Q: What does r2SCAN+U give for Cu2NiO2 (C2/c) (at 300 K)?
A: The lattice thermal conductivity κL is 5.5 W m-1 K-1, the lattice thermal conductivity κ_pure of isotopically pure material is 5.6 W m-1 K-1, the phonon thermal conductivity κph in grains of size 100 nm is 4.2 W m-1 K-1, the lattice contribution to the thermal diffusivity is 2.0 mm²/s, the volumetric heat capacity at constant volume is 2.69 MJ/(m³ K) and the heat-capacity-weighted anharmonic phonon linewidth as a percentage of frequency is 1.7.

Task: estimate the r2SCAN+rVV10 result for Zn2TeSe (P-4m2) (at 300 K).
Answer: lattice thermal conductivity κL 13 W m-1 K-1, lattice thermal conductivity κ_pure of isotopically pure material 14 W m-1 K-1, phonon thermal conductivity κph in grains of size 100 nm 6.1 W m-1 K-1, lattice contribution to the thermal diffusivity 8.3 mm²/s, volumetric heat capacity at constant volume 1.57 MJ/(m³ K) and heat-capacity-weighted anharmonic phonon linewidth as a percentage of frequency 1.1

Task: estimate the r2SCAN result for Ca2ZrS4 (Pbam) (at 300 K).
Answer: lattice thermal conductivity κL 2.6 W m-1 K-1, lattice thermal conductivity κ_pure of isotopically pure material 2.6 W m-1 K-1, phonon thermal conductivity κph in grains of size 100 nm 2.0 W m-1 K-1, lattice contribution to the thermal diffusivity 1.5 mm²/s, volumetric heat capacity at constant volume 1.66 MJ/(m³ K) and heat-capacity-weighted anharmonic phonon linewidth as a percentage of frequency 4.1

Task: estimate the r2SCAN+rVV10 result for Ga4SnSb2Te (I-42m) (at 300 K).
Answer: lattice thermal conductivity along the a axis 15 W m-1 K-1, lattice thermal conductivity along the b axis 15 W m-1 K-1 and phonon thermal conductivity parallel to c 13 W m-1 K-1

Task: estimate the r2SCAN result for wurtzite-derived Zn3MoN4 (at 300 K).
Answer: lattice thermal conductivity along the a axis 30 W m-1 K-1, lattice thermal conductivity along the b axis 29 W m-1 K-1 and phonon thermal conductivity parallel to c 35 W m-1 K-1

Q: What does r2SCAN give for A15 W (at 600 K) (remark: metallic, and in good metals electrons carry most of the heat; by r2SCAN, their part is 58 W/(m K) at 300 K; the lattice part leaves out scattering by electrons, so may be too high)?
A: The lattice thermal conductivity κL is 34 W m-1 K-1, the lattice thermal conductivity κ_pure of isotopically pure material is 36 W m-1 K-1, the phonon thermal conductivity κph in grains of size 100 nm is 21 W m-1 K-1, the lattice contribution to the thermal diffusivity is 14 mm²/s, the volumetric heat capacity at constant volume is 2.54 MJ/(m³ K) and the heat-capacity-weighted anharmonic phonon linewidth as a percentage of frequency is 0.22.

Q: What does r2SCAN give for SmBi2O4I (P4/mmm) (at 300 K)?
A: The lattice thermal conductivity κL is 5.6 W m-1 K-1, the lattice thermal conductivity κ_pure of isotopically pure material is 5.7 W m-1 K-1, the phonon thermal conductivity κph in grains of size 100 nm is 4.3 W m-1 K-1, the lattice contribution to the thermal diffusivity is 3.0 mm²/s, the volumetric heat capacity at constant volume is 1.90 MJ/(m³ K) and the heat-capacity-weighted anharmonic phonon linewidth as a percentage of frequency is 3.1.

Task: estimate the r2SCAN+rVV10 result for MnSnSe4 (P2/m) (at 600 K) (remark: metallic, and in good metals electrons carry most of the heat; the lattice part leaves out scattering by electrons, so may be too high).
Answer: lattice thermal conductivity along the a axis 5.6 W m-1 K-1, lattice thermal conductivity along the b axis 6.2 W m-1 K-1 and phonon thermal conductivity parallel to c 1.2 W m-1 K-1